Calculated properties

## SiO2 with an amorphous structure, reaction Si-O + CH3OH → Si-OCH3 + H-O of one molecule with one Si-O bond, precursor state, intact molecule beside a representative 1.62 Å bond in a 142° Si–O–Si bridge, target Si bound to 4 O, departing O to 2 Si
r2SCAN+rVV10 results
remark: a learned potential made the glass
d(Si–O) between the attacked and leaving atoms: 1.61 angstrom
distance of the molecule's oxygen atom from the attacked silicon atom: 3.68 angstrom
interatomic distance between the reacting molecule's O and the migrating H: 0.97 angstrom
distance between the leaving O and the transferred H: 3.59 angstrom

## amorphous Si36O75H6 cell representing SiO2 with one OH per six silicon atoms, reaction Si-O + H2O → Si-OH + H-O of one molecule with one Si-O bond, reacted configuration for one typical 1.62 Å bond, starting first shell of attacked Si: 4 O, of departing O: 2 Si, starting angle at O 142°
r2SCAN+rVV10 results
remark: the glass is a bond-switching model
d(Si–O) between the attacked and leaving atoms: 3.02 angstrom
distance of the molecule's oxygen atom from the attacked silicon atom: 1.63 angstrom
interatomic distance between the reacting molecule's O and the migrating H: 1.64 angstrom
distance between the leaving O and the transferred H: 0.99 angstrom